Computed values

Crystal  Symmetry  Method  Energy difference between the n-type and p-type doping limits [eV]
Hg3S2Te  Cc  derived from HSE06, and from the study of doping limits (r²SCAN+rVV10, against HSE06's band edges)  0.88
Cd3ZnO4  Pmn21  derived from HSE06, and from the study of doping limits (r²SCAN, against HSE06's band edges)  3.24
ordered Cd0.2Zn0.8Se  I-4m2  derived from HSE06, and from the study of doping limits (r²SCAN+rVV10, against HSE06's band edges)  2.67
BaGe2O5  Cmce  derived from HSE06, and from the study of doping limits (r²SCAN+rVV10, against HSE06's band edges)  2.99
defect chalcopyrite CdAl2Te4  I-4  derived from HSE06, and from the study of doping limits (r²SCAN, against HSE06's band edges)  1.60
MgS4Sc2 thiospinel  -  derived from HSE06, and from the study of doping limits (r²SCAN, against HSE06's band edges)  2.45
NdGaTe2  P21/m  derived from HSE06, and from the study of doping limits (r²SCAN+rVV10, against HSE06's band edges)  0.91
CdCu2SSnTe3  Cm  derived from HSE06, and from the study of doping limits (r²SCAN+rVV10, against HSE06's band edges)  0.48